First-principles data

Crystal; Symmetry; Case; Functional; Remark; Result
Nd3BaN; Pm-3m; -; PBEsol; -; volume per atom 25.5 Å³ per atom
LiScAuGa intermetallic; F-43m; on the lattice of LiScAuAl; HSE06; -; calculated minimum direct band gap 1.454 eV
lutetium gold copper germanide Lu2AuCuGe2; P3m1; -; AM05; -; volume per atom 18.4 Å³ per atom
MgHfRuAu intermetallic; F-43m; -; HSE06; -; volume per atom 17.0 Å³ per atom
zirconium gold germanide ZrAuGe2; P4/nmm; -; PBEsol; -; "N(E) within ~0.2 eV of E_F 0.428 states/eV per atom; G_VRH 57.58 GPa; Young's modulus (Voigt–Reuss–Hill average) 150.5 GPa; C11 190.0 GPa; C12 118.7 GPa; C13 94.39 GPa"
Mg2Cd5STe6; R3m; +2.4% biaxial strain in the (0001) plane, other dimensions held; r2SCAN+SOC; -; calculated minimum direct band gap 0.633 eV
BaNiZn; P-6m2; -; PBEsol; -; resistivity ρ at 300 K 24.5 micro-ohm cm
V2MoZn; P4/nmm; -; PBEsol+SOC; -; "N(E) within ~0.2 eV of E_F 0.918 states/eV per atom; maximum site-projected spin moment 0.803 μ_B; magnitude of the largest atomic orbital magnetic moment 0.020 μ_B"
CdHg5Se2Te4; C2; -; PBE0; -; calculated E_g 0.39 eV
Heusler MnPd2Ge; -; -; r2SCAN; -; volume per atom 14.8 Å³ per atom
strontium iron carbide SrFe2C2; I4/mmm; -; PBEsol; without LO-TO splitting; highest Γ-point phonon frequency 624 cm-1
calcium palladium silicide CaPdSi; P4/nmm; -; MACE-MPA-0 (machine-learned potential); -; "G_VRH 31.91 GPa; Young's modulus (Voigt–Reuss–Hill average) 83.02 GPa; C11 112.4 GPa; C12 24.91 GPa; C13 60.98 GPa; C33 122.2 GPa"
Fe4Pt5 intermetallic; I4/mmm; -; PBEsol; without LO-TO splitting; highest Γ-point phonon frequency 232 cm-1
InAlGa2TeSe3; Cm; +1.6% biaxial strain in the (100) plane, other dimensions held; r2SCAN+D3(BJ); -; lowest optical-branch frequency at the BZ center (negative for an imaginary mode) 48.71 cm-1
AlSbSiSe; P3m1; -; RPA@r2SCAN; -; formation energy -0.40 eV per atom
WMo2STe3Se2; Cm; -1.5% biaxial strain in the (001) plane; rVV10; -; volume per atom 23.5 Å³ per atom